crystal & symmetry & system & method & resistivity–mean free path product, constant-λ approximation [×10⁻¹⁶ Ω m²] \\
\hline
Y$_3$PbC (yttrium lead carbide) & Pm$\bar{3}$m & r2SCAN structure & r2SCAN + SOC & 21.8 \\